{"compound": "CaRu₂C₂", "space_group": "Fddd, #70", "method": "r2SCAN meta-GGA", "theoretical E_g [eV]": 0.00}
{"compound": "C₇H₅Br₂NS", "space_group": "P2₁/c, #14", "method": "HSE06 hybrid DFT", "theoretical E_g [eV]": 3.82}
{"compound": "TiPt2Zn", "space_group": "Pmmn", "method": "r2SCAN meta-GGA", "theoretical E_g [eV]": 0.00}
{"compound": "AgMnUSe4", "space_group": "Imma", "method": "HSE06 hybrid DFT", "theoretical E_g [eV]": 0.00}
{"compound": "Sc4As2PSe", "space_group": "P2/m", "method": "r2SCAN meta-GGA", "theoretical E_g [eV]": 0.00}
{"compound": "IrPd₂Zn₃", "space_group": "P4/mmm, #123", "method": "r2SCAN meta-GGA", "theoretical E_g [eV]": 0.00}
{"compound": "NaPuF5", "space_group": "P-1", "method": "HSE06 hybrid DFT", "theoretical E_g [eV]": 3.35}
{"compound": "NaMgNiIO₆", "space_group": "P312, #149", "method": "HSE06 hybrid DFT", "theoretical E_g [eV]": 3.80}
{"compound": "CeAg2SnBr8", "space_group": "P2/m", "method": "HSE06 hybrid DFT", "theoretical E_g [eV]": 0.00}
{"compound": "NiCrO₄", "space_group": "C2/m, #12", "method": "r2SCAN+U", "theoretical E_g [eV]": 2.19}
{"compound": "Ba₂Cu₂ZrS₅", "space_group": "C2/m, #12", "method": "HSE06 hybrid DFT", "theoretical E_g [eV]": 0.96}
{"compound": "C₂₂H₄₆N₆S₂", "space_group": "P1̄, #2", "method": "HSE06 hybrid DFT", "theoretical E_g [eV]": 5.18}
{"compound": "BaGa₂As₂O₇", "space_group": "R32, #155", "method": "HSE06 hybrid DFT", "theoretical E_g [eV]": 5.41}
{"compound": "La₃IrSe₂", "space_group": "Fddd, #70", "method": "HSE06 hybrid DFT", "theoretical E_g [eV]": 0.00}
{"compound": "KZnInCl₄", "space_group": "P2₁/m, #11", "method": "HSE06 hybrid DFT", "theoretical E_g [eV]": 4.42}
{"compound": "Rb₅EuMo₄O₁₆", "space_group": "P2/m, #10", "method": "HSE06 hybrid DFT", "theoretical E_g [eV]": 3.06}
{"compound": "antiperovskite Mg₃PN", "method": "HSE06 hybrid DFT", "theoretical E_g [eV]": 2.50}
{"compound": "InSnSe₃", "space_group": "P3̄1m, #162", "method": "HSE06 hybrid DFT", "theoretical E_g [eV]": 0.72}
{"compound": "SnNbS2", "space_group": "P63/mmc", "method": "HSE06 hybrid DFT", "theoretical E_g [eV]": 0.00}
{"compound": "Ac₃SnN", "space_group": "Pm3̄m, #221", "method": "r2SCAN+rVV10", "theoretical E_g [eV]": 0.00}
{"compound": "Nb4FeGa", "space_group": "P4/mcc", "method": "r2SCAN meta-GGA", "theoretical E_g [eV]": 0.00}
{"compound": "KHoCr₂O₈", "space_group": "P3̄m1, #164", "method": "HSE06 hybrid DFT", "remark": "4f levels left out", "theoretical E_g [eV]": 3.99}
{"compound": "K₃Pm₂AcSe₆", "space_group": "C2/m, #12", "method": "HSE06 hybrid DFT", "remark": "4f levels left out", "theoretical E_g [eV]": 2.87}
{"compound": "Sc₈Ru₂Al", "space_group": "Imm2, #44", "method": "r2SCAN meta-GGA", "theoretical E_g [eV]": 0.00}
{"compound": "Ba3ZrTi2O9", "space_group": "P-3m1", "method": "GW (G₀W₀@r2SCAN)", "theoretical E_g [eV]": 3.86}
{"compound": "KNbO3", "space_group": "P4mm", "method": "HSE06 hybrid DFT", "theoretical E_g [eV]": 2.90}
{"compound": "Ba₂Sr₆PdAu", "space_group": "Fm3̄m, #225", "method": "r2SCAN meta-GGA", "theoretical E_g [eV]": 0.00}
{"compound": "HfCu₅Zn₇", "space_group": "Imm2, #44", "method": "r2SCAN meta-GGA", "theoretical E_g [eV]": 0.00}
{"compound": "Cr₃B₇O₁₃I boracite", "method": "HSE06 hybrid DFT", "theoretical E_g [eV]": 3.84}
{"compound": "Mg3In12Bi", "space_group": "P4/mmm", "method": "r2SCAN meta-GGA", "theoretical E_g [eV]": 0.00}
{"compound": "Ni₂Pt₆Au", "space_group": "C2/m, #12", "method": "r2SCAN meta-GGA", "theoretical E_g [eV]": 0.00}
{"compound": "C₁₀H₁₆N₆O₄S", "space_group": "P1̄, #2", "method": "HSE06 hybrid DFT", "theoretical E_g [eV]": 4.97}